Computed values

Calculations on p-type transport in cubic dipotassium sodium hexafluoroaluminate (Fm-3m) with r2SCAN+SOC (remark: The holes are so heavy that they may hop rather than move in bands, which the calculation assumes) yield a 600 K Seebeck coefficient when doped to 1e+18 carriers per cubic centimeter of 876 μV/K, a 600 K Seebeck coefficient when doped to 1e+19 carriers per cubic centimeter of 678 μV/K, a 600 K Seebeck coefficient when doped to 1e+20 carriers per cubic centimeter of 480 μV/K and a 600 K Seebeck coefficient when doped to 1e+21 carriers per cubic centimeter of 281 μV/K.

With r2SCAN+SOC, we obtain for holes in TiIrZnAl (F-43m) (remark: The undoped crystal's own electrons and holes change the coefficient by 10 μV/K or more up to 10¹⁹ per cm³ at 600 K and up to 10²⁰ at 900 K, and the second set's often at heavier doping and lower temperature too. Those values hang on the gap, and on giving electrons and holes the same relaxation time. HSE06 gives these bands a gap of 0.71 eV) a 600 K Seebeck coefficient when doped to 1e+18 carriers per cubic centimeter of 125 μV/K, a 600 K Seebeck coefficient when doped to 1e+19 carriers per cubic centimeter of 313 μV/K, a 600 K Seebeck coefficient when doped to 1e+20 carriers per cubic centimeter of 335 μV/K and a 600 K Seebeck coefficient when doped to 1e+21 carriers per cubic centimeter of 179 μV/K.

Calculations on electrons in the conduction band of tetragonal CdIn2GeAs4 (I-42m) with r2SCAN+SOC (remark: The undoped crystal's own electrons and holes change the coefficient by 10 μV/K or more up to 10¹⁸ per cm³ at 600 K and up to 10¹⁸ at 900 K, and the second set's often at heavier doping and lower temperature too. Those values hang on the gap, and on giving electrons and holes the same relaxation time. r2SCAN usually makes a gap too narrow. HSE06 gives these bands a gap of 0.44 eV) yield a 600 K Seebeck coefficient when doped to 1e+18 carriers per cubic centimeter of -111 μV/K and a 600 K Seebeck coefficient when doped to 1e+19 carriers per cubic centimeter of -65 μV/K.

With HSE06+SOC, we obtain for electrons in CsAlSiO4 (Pna21) a 600 K Seebeck coefficient when doped to 1e+18 carriers per cubic centimeter of -474 μV/K, a 600 K Seebeck coefficient when doped to 1e+19 carriers per cubic centimeter of -279 μV/K and a 600 K Seebeck coefficient when doped to 1e+20 carriers per cubic centimeter of -109 μV/K.

With HSE06+SOC, we obtain for electrons in SrCl2·6H2O (P321) a 600 K Seebeck coefficient when doped to 1e+18 carriers per cubic centimeter of -484 μV/K, a 600 K Seebeck coefficient when doped to 1e+19 carriers per cubic centimeter of -289 μV/K and a 600 K Seebeck coefficient when doped to 1e+20 carriers per cubic centimeter of -117 μV/K.

Calculations on electrons in the conduction band of β-tellurium dioxide with r2SCAN+SOC yield a 600 K Seebeck coefficient when doped to 1e+18 carriers per cubic centimeter of -512 μV/K, a 600 K Seebeck coefficient when doped to 1e+19 carriers per cubic centimeter of -315 μV/K and a 600 K Seebeck coefficient when doped to 1e+20 carriers per cubic centimeter of -135 μV/K.

Calculations on p-type transport in cubic dimagnesium carbide (Fm-3m) with r2SCAN+SOC (remark: The undoped crystal's own electrons and holes change the coefficient by 10 μV/K or more up to 10¹⁸ per cm³ at 900 K, and the second set's often at heavier doping and lower temperature too. Those values hang on the gap, and on giving electrons and holes the same relaxation time. r2SCAN usually makes a gap too narrow. HSE06 gives these bands a gap of 1.39 eV) yield a 600 K Seebeck coefficient when doped to 1e+18 carriers per cubic centimeter of 769 μV/K, a 600 K Seebeck coefficient when doped to 1e+19 carriers per cubic centimeter of 571 μV/K, a 600 K Seebeck coefficient when doped to 1e+20 carriers per cubic centimeter of 373 μV/K and a 600 K Seebeck coefficient when doped to 1e+21 carriers per cubic centimeter of 182 μV/K.

Calculations on electrons in BiInSeS2 (P21/m) with HSE06+SOC yield a 600 K Seebeck coefficient when doped to 1e+18 carriers per cubic centimeter of -506 μV/K, a 600 K Seebeck coefficient when doped to 1e+19 carriers per cubic centimeter of -312 μV/K, a 600 K Seebeck coefficient when doped to 1e+20 carriers per cubic centimeter of -145 μV/K and a 600 K Seebeck coefficient when doped to 1e+21 carriers per cubic centimeter of -30 μV/K.

With r2SCAN+SOC, we obtain for electrons in the conduction band of monoclinic Pb3ZrTi2O9 (Cm) a 600 K Seebeck coefficient when doped to 1e+18 carriers per cubic centimeter of -681 μV/K, a 600 K Seebeck coefficient when doped to 1e+19 carriers per cubic centimeter of -482 μV/K, a 600 K Seebeck coefficient when doped to 1e+20 carriers per cubic centimeter of -284 μV/K and a 600 K Seebeck coefficient when doped to 1e+21 carriers per cubic centimeter of -96 μV/K.

Calculations on p-type transport in rhombohedral BiMg2GaO6 (R3) with r2SCAN+SOC yield a 600 K Seebeck coefficient when doped to 1e+18 carriers per cubic centimeter of 846 μV/K, a 600 K Seebeck coefficient when doped to 1e+19 carriers per cubic centimeter of 648 μV/K, a 600 K Seebeck coefficient when doped to 1e+20 carriers per cubic centimeter of 450 μV/K and a 600 K Seebeck coefficient when doped to 1e+21 carriers per cubic centimeter of 256 μV/K.

Calculations on p-type transport in antifluorite rubidium telluride with HSE06+SOC (remark: The holes are so heavy that they may hop rather than move in bands, which the calculation assumes) yield a 600 K Seebeck coefficient when doped to 1e+18 carriers per cubic centimeter of 785 μV/K, a 600 K Seebeck coefficient when doped to 1e+19 carriers per cubic centimeter of 586 μV/K, a 600 K Seebeck coefficient when doped to 1e+20 carriers per cubic centimeter of 388 μV/K and a 600 K Seebeck coefficient when doped to 1e+21 carriers per cubic centimeter of 188 μV/K.

With r2SCAN+SOC, we obtain for p-type transport in chalcopyrite ZnSiSb2 (remark: The undoped crystal's own electrons and holes change the coefficient by 10 μV/K or more up to 10¹⁹ per cm³ at 900 K, and the second set's often at heavier doping and lower temperature too. Those values hang on the gap, and on giving electrons and holes the same relaxation time. r2SCAN usually makes a gap too narrow. HSE06 gives these bands a gap of 1.02 eV) a 600 K Seebeck coefficient when doped to 1e+18 carriers per cubic centimeter of 480 μV/K, a 600 K Seebeck coefficient when doped to 1e+19 carriers per cubic centimeter of 293 μV/K and a 600 K Seebeck coefficient when doped to 1e+20 carriers per cubic centimeter of 134 μV/K.

Calculations on p-type transport in thortveitite-type zinc pyrovanadate with HSE06+SOC yield a 600 K Seebeck coefficient when doped to 1e+18 carriers per cubic centimeter of 747 μV/K, a 600 K Seebeck coefficient when doped to 1e+19 carriers per cubic centimeter of 548 μV/K, a 600 K Seebeck coefficient when doped to 1e+20 carriers per cubic centimeter of 352 μV/K and a 600 K Seebeck coefficient when doped to 1e+21 carriers per cubic centimeter of 167 μV/K.

Calculations on electrons in the conduction band of rhombohedral Ba3Sc4O9 (R-3) with r2SCAN+SOC yield a 600 K Seebeck coefficient when doped to 1e+18 carriers per cubic centimeter of -760 μV/K, a 600 K Seebeck coefficient when doped to 1e+19 carriers per cubic centimeter of -561 μV/K, a 600 K Seebeck coefficient when doped to 1e+20 carriers per cubic centimeter of -363 μV/K and a 600 K Seebeck coefficient when doped to 1e+21 carriers per cubic centimeter of -164 μV/K.

Calculations on p-type transport in monoclinic Mg3Hf2TiN6 (C2/m) with HSE06+SOC yield a 600 K Seebeck coefficient when doped to 1e+18 carriers per cubic centimeter of 631 μV/K, a 600 K Seebeck coefficient when doped to 1e+19 carriers per cubic centimeter of 435 μV/K, a 600 K Seebeck coefficient when doped to 1e+20 carriers per cubic centimeter of 258 μV/K and a 600 K Seebeck coefficient when doped to 1e+21 carriers per cubic centimeter of 125 μV/K.

With HSE06+SOC, we obtain for holes in Sr3La4O9 (Cc) a 600 K Seebeck coefficient when doped to 1e+18 carriers per cubic centimeter of 774 μV/K, a 600 K Seebeck coefficient when doped to 1e+19 carriers per cubic centimeter of 575 μV/K, a 600 K Seebeck coefficient when doped to 1e+20 carriers per cubic centimeter of 377 μV/K and a 600 K Seebeck coefficient when doped to 1e+21 carriers per cubic centimeter of 182 μV/K.

Calculations on electrons in the conduction band of tetragonal ordered ZnSe0.2S0.8 (I-4m2) with HSE06+SOC yield a 600 K Seebeck coefficient when doped to 1e+18 carriers per cubic centimeter of -371 μV/K, a 600 K Seebeck coefficient when doped to 1e+19 carriers per cubic centimeter of -184 μV/K and a 600 K Seebeck coefficient when doped to 1e+20 carriers per cubic centimeter of -58 μV/K.

With r2SCAN+SOC, we obtain for electrons in the conduction band of trigonal mercuric bromide (P-3m1) a 600 K Seebeck coefficient when doped to 1e+18 carriers per cubic centimeter of -416 μV/K, a 600 K Seebeck coefficient when doped to 1e+19 carriers per cubic centimeter of -225 μV/K and a 600 K Seebeck coefficient when doped to 1e+20 carriers per cubic centimeter of -80 μV/K.

With HSE06+SOC, we obtain for p-type transport in monoclinic BaGeS2 (P21/c) a 600 K Seebeck coefficient when doped to 1e+18 carriers per cubic centimeter of 627 μV/K, a 600 K Seebeck coefficient when doped to 1e+19 carriers per cubic centimeter of 429 μV/K, a 600 K Seebeck coefficient when doped to 1e+20 carriers per cubic centimeter of 236 μV/K and a 600 K Seebeck coefficient when doped to 1e+21 carriers per cubic centimeter of 81 μV/K.

Calculations on p-type transport in orthorhombic PdPtS2 (Pmmm) with r2SCAN+SOC (remark: The undoped crystal's own electrons and holes change the coefficient by 10 μV/K or more up to 10¹⁹ per cm³ at 300 K, up to 10²⁰ at 600 K and up to 10²⁰ at 900 K, and the second set's often at heavier doping and lower temperature too. Those values hang on the gap, and on giving electrons and holes the same relaxation time. r2SCAN usually makes a gap too narrow. HSE06 gives these bands a gap of 0.96 eV) yield a 600 K Seebeck coefficient when doped to 1e+18 carriers per cubic centimeter of 37 μV/K, a 600 K Seebeck coefficient when doped to 1e+19 carriers per cubic centimeter of 102 μV/K, a 600 K Seebeck coefficient when doped to 1e+20 carriers per cubic centimeter of 281 μV/K and a 600 K Seebeck coefficient when doped to 1e+21 carriers per cubic centimeter of 153 μV/K.

With HSE06+SOC, we obtain for p-type transport in monoclinic calcium pentafluoroaluminate (P21/c) (remark: The holes are so heavy that they may hop rather than move in bands, which the calculation assumes) a 600 K Seebeck coefficient when doped to 1e+18 carriers per cubic centimeter of 847 μV/K, a 600 K Seebeck coefficient when doped to 1e+19 carriers per cubic centimeter of 649 μV/K, a 600 K Seebeck coefficient when doped to 1e+20 carriers per cubic centimeter of 450 μV/K and a 600 K Seebeck coefficient when doped to 1e+21 carriers per cubic centimeter of 251 μV/K.

Calculations on holes in InSeS (P21/c) with HSE06+SOC yield a 600 K Seebeck coefficient when doped to 1e+18 carriers per cubic centimeter of 669 μV/K, a 600 K Seebeck coefficient when doped to 1e+19 carriers per cubic centimeter of 471 μV/K, a 600 K Seebeck coefficient when doped to 1e+20 carriers per cubic centimeter of 277 μV/K and a 600 K Seebeck coefficient when doped to 1e+21 carriers per cubic centimeter of 120 μV/K.

Calculations on electrons in β-As2Te3 (R-3m) with r2SCAN+SOC (remark: The undoped crystal's own electrons and holes change the coefficient by 10 μV/K or more up to 10¹⁸ per cm³ at 300 K, up to 10¹⁹ at 600 K and up to 10²⁰ at 900 K, and the second set's often at heavier doping and lower temperature too. Those values hang on the gap, and on giving electrons and holes the same relaxation time. r2SCAN usually makes a gap too narrow. HSE06 gives these bands a gap of 0.38 eV) yield a 600 K Seebeck coefficient when doped to 1e+18 carriers per cubic centimeter of -91 μV/K, a 600 K Seebeck coefficient when doped to 1e+19 carriers per cubic centimeter of -236 μV/K, a 600 K Seebeck coefficient when doped to 1e+20 carriers per cubic centimeter of -178 μV/K and a 600 K Seebeck coefficient when doped to 1e+21 carriers per cubic centimeter of -91 μV/K.

Calculations on electrons in the conduction band of trigonal YCuZnAs2 (P3m1) with r2SCAN+SOC (remark: The undoped crystal's own electrons and holes change the coefficient by 10 μV/K or more up to 10¹⁸ per cm³ at 300 K, up to 10¹⁹ at 600 K and up to 10²⁰ at 900 K, and the second set's often at heavier doping and lower temperature too. Those values, of which some even have their sign reversed, hang on the gap, and on giving electrons and holes the same relaxation time. r2SCAN usually makes a gap too narrow. HSE06 gives these bands a gap of 0.37 eV) yield a 600 K Seebeck coefficient when doped to 1e+18 carriers per cubic centimeter of -7 μV/K, a 600 K Seebeck coefficient when doped to 1e+19 carriers per cubic centimeter of -138 μV/K, a 600 K Seebeck coefficient when doped to 1e+20 carriers per cubic centimeter of -238 μV/K and a 600 K Seebeck coefficient when doped to 1e+21 carriers per cubic centimeter of -112 μV/K.